r²SCAN with half a core hole gives an O atom (of a hydroxyl; neighbours Zn at 2.08 Å (which has 5 O), Zn at 2.11 Å (4 O), In at 2.19 Å (5 O); H at 0.975 Å; 0.98 Å from the defect) at interstitial H (charge +1; as a hydroxyl; nearest metals Zn at 2.5 Å, Zn at 2.5 Å, In at 2.7 Å, Ga at 3.0 Å and Ga at 3.0 Å) in a-InGaZnO₄ model prepared by cooling at 270 K/ps (remark: such values missed their lab check; a learned potential made the glass) an E_onset(with defect) − E_onset(without defect) for the same atom's O K-edge absorption of 2.55 eV and an O K-edge absorption centroid shift relative to the same atom without the defect of 1.15 eV.